Computed values

Compound; Symmetry; System; Method; Remark; Result
Si2N2O; Cmc21; Co on Si's site, charge 0, spin 5/2, about C1 symmetry, nucleus: Co with 1 O at 1.78 Å and 3 N at 1.81 to 1.84 Å, part of the defect and with the most spin; r²SCAN on HSE06 geometries; not checked against measurements; quadrupolar coupling constant C_Q of ⁵⁹Co 35.8 MHz
a-SiO2 with 4.1 OH/nm²; -; "reaction O-H* + O-SbCl2* → (O)2SbCl* + HCl (later ligand exchange; following O-H* + SbCl3 → O-SbCl2* + HCl; the grafted Sb is bonded to one O of the surface), 1.45 nm² cell"; ωB97M-V//r²SCAN+rVV10 with a CCSD(T) cluster correction; "r2SCAN+rVV10 missed its lab check on barriers; one patch of a glass that a learned potential made"; "highest minimum-to-saddle barrier 0.95 eV; backward barrier, largest climb from a minimum to a saddle 0.65 eV"
amorphous oxide with a metal composition of In:Ga:Zn = 3:2:1; -; "O atom (neighbours Ga at 1.81 Å (which has 4 O), Ga at 1.88 Å (5 O), In at 2.10 Å (6 O); 3.45 Å from the defect) at an O vacancy holding one H (charge +1; as H on metal; the missing O was bonded to 3 In and 1 Ga; nearest metals In at 2.1 Å, In at 2.3 Å, In at 2.3 Å, Ga at 2.4 Å and Ga at 3.7 Å)"; DFT-r2SCAN; "such values missed their lab check; a learned potential made the glass; the sign means little, as η is near 1"; "¹⁷O quadrupolar coupling constant C_Q 3.87 MHz; η (EFG) 0.90"
zinc-blende GaAs; -; B_Ga–Va_As pair, charge +3; DFT-r2SCAN; -; "q_Bader(As) averaged over 3 atoms 2.7 Å from the defect center -0.52 e; q_Bader(Ga) averaged over 3 atoms 3.8 Å from the defect center 0.62 e; q_Bader(Ga) averaged over 6 atoms 4.0 Å from the defect center 0.68 e; q_Bader(As) averaged over 2 atoms 4.3 Å from the defect center -0.65 e; q_Bader(Ga) averaged over 3 atoms 4.8 Å from the defect center 0.66 e"
La diffusion along the Σ11 symmetric tilt grain boundary of fcc Rh with boundary plane (113) and tilt axis [1-10]; -; -; RPBE; the same calculation in r2SCAN missed its lab check; "E_m of the substitutional La–Rh vacancy pair along [1-10] 2.91 eV; E_m of the substitutional La–Rh vacancy pair along [33-2] 3.26 eV"
In-Ga-O in the amorphous phase (In:Ga at. ratio 2:1); -; "In atom (bonded to 6 O; to 5 O without the defect; 2.71 Å from the defect) at interstitial H (charge +1; as a hydroxyl; nearest metals In at 2.5 Å, In at 2.6 Å, In at 2.7 Å, In at 2.7 Å and Ga at 3.2 Å)"; LAK on r²SCAN geometries; "such values missed their lab check, which had only other elements; a learned potential made the glass"; C_Q(¹¹⁵In) 190 MHz
Ge–Ge bond cleavage in Ge(GeH3)3-GeH3 (Ge cluster model) by H2O, assisted by H3PO4, in aqueous solution; -; 3 further explicit waters, etchant at 1 mol/L, direct path with no adduct; ωB97M-V/C-PCM//B3LYP-D4; "this method missed its lab check; a structure keeps a stray imaginary mode"; Gibbs free energy of the product complex relative to the separated reactants at 25 °C 85.0 kJ mol⁻¹
gaseous iBu; -; name: isobutyl radical; binary-encounter-Bethe (BEB) theory on G0W0 levels//ωB97X-D3(BJ); not checked against measurements; "Maxwellian-averaged ionization rate coefficient at an electron temperature of 2 eV 2.7e-16 m³/s; Maxwellian-averaged ionization rate coefficient at an electron temperature of 3 eV 2.2e-15 m³/s; Maxwellian-averaged ionization rate coefficient at an electron temperature of 5 eV 1.5e-14 m³/s; Maxwellian-averaged ionization rate coefficient at an electron temperature of 10 eV 8e-14 m³/s"
Hf1 O4 Zr1; Pc, monoclinic; Ga_Hf–La_Hf pair, polar orthorhombic phase, Hf and Zr in alternate (001) planes, charge -1, spin 1/2, about C1 symmetry, nucleus: O with 1 O at 2.09 Å, 1 Hf at 2.13 Å and 2 Zr at 2.15 to 2.24 Å, with the most spin; DD-PBE0 on HSE06 geometries; this charge is never the stable one; "isotropic part of the ¹⁷O hyperfine tensor -77.8 MHz; ¹⁷O dipolar hyperfine coupling T (A∥ = a_iso + 2T) -82.2 MHz; electric quadrupole interaction constant eQV_zz/h of O-17 -8.21 MHz; spin density integrated over the atom's Voronoi cell 0.511 electrons"
wurtzite GaN; P63mc; Fe on Ga's site next to interstitial N, charge +2, spin 2, about C1 symmetry, nucleus: Ga with 4 N at 1.93 to 1.96 Å, 3.2 Å from the atom with the most spin, mean of 2 alike; r²SCAN on HSE06 geometries; may be spin-contaminated; "e²qQ/h for ⁶⁹Ga -7.47 MHz; spin density integrated over the atom's Voronoi cell 0.011 electrons"
BN; P63/mmc; layered hexagonal structure, in tension along [2-1-10], other stresses relaxed; r²SCAN+rVV10; past the first instability in r2SCAN+rVV10; gap between the layers (at 40% tensile strain) 2.774 Å
baddeleyite (ZrO2); -; N_O–Ta_Zr pair, in its lowest form at each charge; DD-r²SCAN; "the supercell may bias an open shell's anisotropy; not checked against measurements"; "∂E^f/∂ε_biax, (001) plane, tensile ε > 0, q = -1, E_F = VBM 10 meV/%; ∂E_form/∂ε for [100] uniaxial loading with free lateral relaxation, tensile strain positive, charge -1, Fermi energy at the VBM -46 meV/%"